Within DFT-r2SCAN, GdYCu2O4 [No. 164] is found to have a hole effective mass mh* in the (001) plane of 3.2 mₑ and a hole effective mass along [001] of 12 mₑ.
Hf2ZrPd9 [No. 123] was studied in DFT-r2SCAN, where its average interband ε₂ between 800 and 2500 nm equals 9.0.